First-principles data

According to r2SCAN meta-GGA, Ca₃La [P4/nmm] has a shear modulus of elasticity of 11.1 GPa, an E of 27.9 GPa, a lateral contraction ratio ν of 0.25, a calculated density of 2.56 g/cm3, a bulk modulus of 18.9 GPa and an AU of 2.3.